Simulation summary

amorphous In-Ga-Zn oxide (In:Ga:Zn = 4:1:1), O atom (bonded to 3 In and 1 Zn; 2.45 Å from the defect) at interstitial H (charge -1; as a hydroxyl; nearest metals Zn at 2.2 Å, In at 2.4 Å, In at 2.6 Å, Ga at 2.7 Å and Zn at 3.2 Å); HSE06 on r2SCAN geometries (remark: such values missed their lab check; a learned potential made the glass; the structure isn't a minimum in HSE06; metals trap two of the electrons, and in HSE06 such forms are almost never as stable as charge +1; includes a lasting rearrangement of the glass); quadrupole coupling C_Q of ¹⁷O: -1.72 MHz
non-crystalline InGaZnO4, O atom (bonded to 2 Ga and 1 Zn; 2.53 Å from the defect) at interstitial H (charge -1; as H on metal; nearest metals Ga at 1.7 Å, Zn at 1.7 Å, Zn at 2.8 Å, Ga at 3.1 Å and Zn at 3.2 Å); LAK on r2SCAN geometries (remark: such values missed their lab check; a learned potential made the glass; usually not the lowest form at this charge); quadrupole coupling C_Q of ¹⁷O: 6.00 MHz
In-Ga-O in the amorphous phase (In:Ga at. ratio 1:5), O atom (of a hydroxyl; neighbours Ga at 1.94 Å (which has 5 O), Ga at 2.16 Å (5 O); H at 0.978 Å; 0.98 Å from the defect) at interstitial H (charge -1; as a hydroxyl; nearest metals Ga at 2.6 Å, Ga at 2.6 Å, Ga at 2.7 Å, Ga at 2.8 Å and Ga at 2.8 Å); HSE06 on r2SCAN geometries (remark: such values missed their lab check; a learned potential made the glass; metals trap two of the electrons, and in HSE06 such forms are almost never as stable as charge +1; includes a lasting rearrangement of the glass); quadrupole coupling C_Q of ¹⁷O: -4.95 MHz; field-gradient asymmetry η: 0.73
amorphous Ga2O3, O atom (of a hydroxyl; neighbours Ga at 1.96 Å (which has 5 O), Ga at 2.12 Å (4 O); H at 0.967 Å; 0.97 Å from the defect) at interstitial H (charge -1; as a hydroxyl; nearest metals Ga at 2.4 Å, Ga at 2.7 Å, Ga at 3.6 Å, Ga at 3.7 Å and Ga at 3.7 Å); LAK on r2SCAN geometries (remark: such values missed their lab check; a learned potential made the glass; metals trap two of the electrons, and in HSE06 such forms are almost never as stable as charge +1); quadrupole coupling C_Q of ¹⁷O: -7.52 MHz; field-gradient asymmetry η: 0.47
amorphous In-Ga-Zn oxide (In:Ga:Zn = 1:1:2), O atom (bonded to 2 In and 2 Zn at 1.96 to 2.15 Å), defect-free, quenched sample 6; r2SCAN with semicore states (remark: such values missed their lab check; a learned potential made the glass); quadrupole coupling C_Q of ¹⁷O: -1.40 MHz
Ga-Zn-O in the amorphous phase (Ga:Zn at. ratio 5:1), O atom (bonded to 3 Ga; 3.16 Å from the defect) at an O vacancy (charge +2; the missing O was bonded to 3 Ga and 1 Zn; nearest metals Ga at 2.1 Å, Ga at 2.3 Å, Ga at 2.8 Å, Zn at 2.9 Å and Ga at 3.1 Å); DFT-r2SCAN (remark: such values missed their lab check; a learned potential made the glass; includes a lasting rearrangement of the glass); quadrupole coupling C_Q of ¹⁷O: 5.21 MHz; field-gradient asymmetry η: 0.31
amorphous indium gallium zinc oxide with an atomic ratio of In:Ga:Zn = 1:2:1, O atom (bonded to 2 In and 1 Ga; 3.62 Å from the defect) at an O vacancy holding one H (charge +1; as H on metal; the missing O was bonded to 2 In and 1 Ga; nearest metals In at 2.0 Å, In at 2.1 Å, Ga at 3.0 Å, In at 3.3 Å and Zn at 3.3 Å); LAK on r2SCAN geometries (remark: such values missed their lab check; a learned potential made the glass); quadrupole coupling C_Q of ¹⁷O: 4.43 MHz
amorphous In-Ga-Zn oxide (In:Ga:Zn = 1:3:2), O atom (bonded to 1 In and 2 Ga; 3.65 Å from the defect) at interstitial H (charge +1; as a hydroxyl; nearest metals Ga at 2.5 Å, In at 2.6 Å, Zn at 2.7 Å, Ga at 2.9 Å and Ga at 3.3 Å); HSE06 on r2SCAN geometries (remark: such values missed their lab check; a learned potential made the glass); quadrupole coupling C_Q of ¹⁷O: 4.83 MHz